Calculated properties

Formula & Space group & System & Theory & Calculated bandgap energy [eV] \\
\hline
monoclinic PbInTi4 & C2/m & periodic 2/2 multilayer & TM & 0.00 \\